According to hybrid DFT (HSE06), a (010) film of TiCoNi2Al2 (about 12 Å thick (on the ordered crystal's own axes), with Ge for the outermost Al) has a density of states within about 0.2 eV of the Fermi level of 0.410 states/eV per atom.
According to DFT-LDA, Cl substituting for Se (site 2 of 3) in Pb3SnSSe3 (Pmm2) (1 in 12) (remark: doubtful: it includes the strain energy of another functional's geometry) has a substitution energy of -0.61 eV.